| Formula | Space group | System | Theory | Result |
|---|---|---|---|---|
| CoFeMn2 | #38 | 1 + 1 superlattice | MEAM (force field) | highest zone-centre vibration of the computed cell 277.8 cm⁻¹ |
| TiSiO4 | I41md | - | PET-OMat-S (machine-learned potential) | highest zone-centre vibration of the computed cell 847.6 cm⁻¹ |
| PdNb | #129 | - | PBEsol | highest zone-centre vibration of the computed cell 233.8 cm⁻¹ |
| PdLuLiSi | #216 | - | PBEsol | highest zone-centre vibration of the computed cell 375.0 cm⁻¹; Poisson's ratio (Hill average) 0.303; longitudinal speed of sound in a polycrystal 4.581 km/s; transverse speed of sound in a polycrystal 2.436 km/s; elastic Debye temperature 324.8 K |